Simulation summary

MnCoSn2 in Fm-3m was studied in GGA-PBEsol (remark: not the ground state), where its lattice constant a equals 6.310 Å, its density equals 9.287 g/cm³, its mean distance to the nearest neighbour equals 2.732 Å, its shortest distance from Mn to its first shell of neighbours equals 2.732 Å and its longest distance from Mn to its first shell of neighbours equals 2.732 Å.
tetragonal Sn$_{2}$Os$_{2}$Ho in I4/mmm was studied in MACE-MPA-0 (machine-learned potential), where its formation energy equals 0.0 eV per atom.